formula & space group & system & method & remark & result & expt. \\
\hline
triclinic O$_{3}$TiZn & P$\bar{1}$, #2 & - & HSE06 & - & heat of formation -2.46 eV per atom & O3TiZn (R-3): formation enthalpy = -309.1 kcal/mol (298 K) \\
Cd4SSeTe2 & I-42m & - & PBEsol & - & C$_{13}$ 41.73 GPa; C$_{33}$ 58.65 GPa; C$_{44}$ 20.15 GPa; Poisson's ratio (Voigt–Reuss–Hill average) 0.360; polycrystalline longitudinal sound velocity 3.466 km/s; polycrystalline transverse sound velocity 1.622 km/s & - \\
Pb4Se2STe & Cmmm & - & HSE06 & - & ρ$_{calc}$ 7.967 g/cc; nearest-neighbor distance averaged over all atoms 3.052 angstrom; cell parameter a 8.776 angstrom; lattice parameter b 12.41 angstrom; unit cell dimension c 4.388 angstrom; average nearest-neighbor distance around Se (CN = 6) 3.105 angstrom & - \\
Hf2Si & I4/mcm & -2% uniaxial strain along [110] & AM05 & - & volume 17.9 Å³ per atom & - \\
orthorhombic PtTa & Pmma, #51 & - & PET-OMAD-S (machine-learned potential) & - & heat of formation -0.66 eV per atom & - \\
orthorhombic Al$_{3}$As$_{4}$B & Amm2, #38 & - & PBEsol & - & heat of formation -0.18 eV per atom & - \\
tetragonal AlMo$_{2}$Ti$_{3}$ & P4/mmm, #123 & - & r2SCAN & - & heat of formation -0.25 eV per atom & - \\
monoclinic BrClH$_{4}$O$_{2}$Sr & Cm, #8 & - & MS1 & - & calculated smallest direct gap 5.627 eV & - \\
monoclinic CaGa$_{4}$O$_{7}$ & C2/c, #15 & - & LDA & doubtful: it includes the strain energy of another functional's geometry & heat of formation -2.31 eV per atom & - \\
orthorhombic AgAlCu & Fmmm, #69 & - & optPBE-vdW & - & N(E) within ~0.2 eV of E$_{F}$ 0.327 states/eV per atom & - \\
orthorhombic FH$_{3}$K$_{2}$Mg & Immm, #71 & ε$_{biax}$ = -1% in the (001) plane & LDA & - & volume 14.2 Å³ per atom & - \\
trigonal AsBaO$_{6}$V & P312, #149 & - & r2SCAN & - & cell parameter a 4.983 angstrom; unit cell dimension c 5.750 angstrom; ρ$_{calc}$ 4.824 g/cc; nearest-neighbor distance averaged over all atoms 1.935 angstrom & - \\